Within DFT-PBEsol, a $\mathrm{S_{Pt}}$ (q = 0) center in a sheet of platinum(IV) sulfide (supercell of 36 atoms at an in-plane biaxial strain of +2%) is found to have an electron affinity of 4.81 eV.